Simulation summary

formula & space group & functional & remark & alloy formation enthalpy from the Amm2 parent compounds Al4NPAs2 and In4NPAs2 [meV/atom] \\
\hline
Al2As2In2NP & Amm2 & r²SCANh & doubtful: it includes the strain energy of another functional's geometry & -13.92 \\
Al3As2InNP & Amm2 & HSE06 & doubtful: it includes the strain energy of another functional's geometry & 64.20 \\
AlAs2In3NP & Amm2 & LDA & doubtful: it includes the strain energy of another functional's geometry & 59.05 \\